Computed values

| crystal | space group | functional | heat of formation [eV atom⁻¹] |
|---|---|---|---|
| Zn2P2Se6 | R-3 | HSE06 | -0.4 |
| BeThSiO5 | P21/c | r2SCAN | -3.4 |
| Ti5ReO12 | P-1 | r²SCAN+U | -3.0 |
| Na2BaO2 | P-3m1 | r2SCAN | -1.9 |
| InSb3(PO4)6 | Pc | HSE06 | -2.0 |
| Ho6Ni16Si7 | Fm-3m | r2SCAN | -0.7 |
| NbWO5 | C2/m | r²SCAN+U | -2.5 |
| BaPrAlTiO6 | P4mm | r2SCAN | -3.4 |
| NaMgZnBeScSe5 | R3m | r2SCAN | -1.3 |
| Hf2ZrTaO3NS4 | P1 | r2SCAN | -2.4 |
| AgMgZnAlTe4 | Pc | r²SCAN+rVV10 | -0.6 |
| W2Se3S | P63/mmc | HSE06 | -0.7 |
| LuZnGaO4 | P2/m | r2SCAN | -2.6 |
| Mg3Ga6As8 | Pmm2 | r2SCAN | -0.4 |
| Bi2MoO5Cl2 | C2/m | r²SCAN+rVV10 | -1.7 |
| Sc5NSe5 | C2/m | PBEsol | -1.7 |
| Sc3Zr2CN4 | R-3m | r2SCAN | -1.9 |
| AgSbS | Pnma | r²SCAN+rVV10 | -0.1 |
| Cs12Ag6Bi5AuCl36 | C2/m | HSE06 | -1.4 |
| BiSeBr | P-3m1 | rev-vdW-DF2 | -0.6 |
| BaCdTe2 | I4/mcm | r²SCAN+rVV10 | -1.3 |
| Cr2B9P13 | Amm2 | r2SCAN | -0.4 |
| Pb2AcIBrF5 | C2 | r²SCAN+rVV10 | -2.9 |
| Sc5Mg2Hf2Ga4B16 | P-6m2 | r2SCAN | -0.7 |
| MgTi2N3 | C2/m | r2SCAN | -1.7 |
| GdSc22AlTe12S24 | Pmm2 | r²SCAN+rVV10 | -1.9 |
| Na2Sr4(O2)5 | P-1 | r2SCAN | -1.9 |
| Sc2Zr2Tl2C3 | P-3m1 | r2SCAN | -0.7 |
| ZnNiGeO4 | Imma | r²SCAN+U | -1.7 |
| FeNbO4 | Cc | HSE06 | -2.3 |
| BaAgCuTe2 | P4/nmm | HSE06+D3 | -0.9 |
| La47Ni15ZnC | Cm | r2SCAN | -0.2 |